First-principles data

Task: estimate the r²SCAN ΔSCF result for the complex formed by Hf-site Ba and O-site S in monoclinic HfO2 (charge 0, on the O site with 3 Hf at 2.04 to 2.14 Å, atom: Ba with 6 O at 2.34 to 2.64 Å and 1 S at 2.74 Å, part of the defect) (remark: such values missed their lab check, which had only other elements).
Answer: ΔEB(Ba 3d) relative to Ba_Hf (q = -2) 1.05 eV, initial-state Ba 3d binding-energy shift with respect to the Ba_Hf defect with charge -2 1.21 eV and final-state screening term in ΔEB(Ba 3d) relative to Ba_Hf(q = -2) -0.16 eV